Computed values

Within PBE0-D3(BJ), the gas-phase reaction BMe2(OiPr) → BMe2(OH) + propene (remark: not checked against measurements) is found to have a heat of reaction at 298 K (ΔH, negative if exothermic) of 69.7 kJ mol⁻¹ and a molar reaction entropy Δ_rS_m at 298 K and 1 bar of 174 J/(mol K).

Within CCSD(T)//PBE0-D3(BJ), the gas-phase reaction ZnH(iBu) → Zn + isobutane (remark: not checked against measurements) is found to have a heat of reaction at 298 K (ΔH, negative if exothermic) of -26.6 kJ mol⁻¹.

the gas-phase reaction AlCpCl2 → AlCpCl + Cl was studied in rev-vdW-DF2//PBE0-D3(BJ) (remark: not checked against measurements), where its ΔH_rxn at 298 K equals 450.9 kJ mol⁻¹.

the gas-phase silylation Ni(CH2CHCH2)2 + Si2H6 → Ni(CH2CHCH2)(SiH3) + SiH3CH2CHCH2 was studied in r²SCAN-D4//ωB97X-D3(BJ) (remark: not checked against measurements), where its heat of reaction ΔH at 298 K equals 120.6 kJ mol⁻¹.

the gas-phase reaction SiF2(CH3)2 → C2H6 + SiF2 was studied in RPBE//PBE0-D3(BJ) (remark: not checked against measurements), where its ΔH_rxn at 298 K equals 174.3 kJ mol⁻¹.

Within PW6B95-D3(BJ)//ωB97X-D3(BJ), the metathesis reaction PtCl2(CO)2(g) + SiH3N(CH3)2(g) → Pt(N(CH3)2)Cl(CO)2(g) + SiH3Cl(g) (remark: not checked against measurements) is found to have a heat of reaction ΔH at 298 K of 42.1 kJ mol⁻¹.

Within r²SCAN+rVV10//PBE0-D3(BJ), the gas-phase reaction Al(CH3CH(CH2)CH3)2Br → Al(CH3CH(CH2)CH3)2 + Br (remark: not checked against measurements) is found to have a ΔH_rxn at 298 K of 442.2 kJ mol⁻¹.

Within CCSD(T)//PBE0-D3(BJ), the gas-phase reaction GaH2(NiPr2) → GaH2(NHiPr) + propene (remark: not checked against measurements) is found to have a heat of reaction at 298 K (ΔH, negative if exothermic) of 63.7 kJ mol⁻¹.

the gas-phase reaction SnH3(NiPr2) → SnH3(NHiPr) + propene was studied in CCSD(T)//PBE0-D3(BJ) (remark: not checked against measurements), where its heat of reaction at 298 K (ΔH, negative if exothermic) equals 61.3 kJ mol⁻¹.

Within optB88-vdW//PBE0-D3(BJ), the gas-phase reaction HCOOH → COOH + H (remark: not checked against measurements) is found to have a ΔH_rxn at 298 K of 399.1 kJ mol⁻¹.

the formation of CoHI(CO)3 from Co(CO)3 and HI by gas-phase oxidative addition was studied in r²SCAN-D4//ωB97X-D3(BJ) (remark: the same calculation in ωB97M-V missed its lab check on transition metals' reaction enthalpies; the path may end in a higher isomer of the product), where its heat of reaction ΔH at 298 K equals -103.3 kJ mol⁻¹.

Within r²SCAN-D4//ωB97X-D3(BJ), the gas-phase reaction Al(CH3CH(CH3)O)(CH3)2 + SiF(OH)(OSiH3)2 → Al(OSiF(OSiH3)2)(CH3CH(CH3)O)(CH3) + CH4 (second reactant: a molecular model of a silanol beside a fluoride; surface modeled: silica) (remark: not checked against measurements; the new group bends back onto the metal, which a surface may not allow) is found to have a heat of reaction ΔH at 298 K of -184.3 kJ mol⁻¹.